Calculated properties

[HSE] orthorhombic SrPbCuO2F2 (Cmcm, #63) (remark: doubtful: it includes the strain energy of another functional's geometry): energy of mixing from Sr2CuO2F2 and Pb2CuO2F2 in the I4/mmm structure = -7.177 meV/atom